First-principles data

amorphous InGaZnO4 of low density (5.24 g/cm³), Ga atom (bonded to 5 O; 3.40 Å from the defect) at an O vacancy (charge +2; the missing O was bonded to 2 In and 2 Zn; nearest metals In at 2.4 Å, Zn at 2.4 Å, Zn at 2.5 Å, In at 2.7 Å and Ga at 3.4 Å) by LAK on r2SCAN geometries (remark: such values missed their lab check; a learned potential made the glass) -> gallium-71 quadrupolar coupling C_Q 12.2 MHz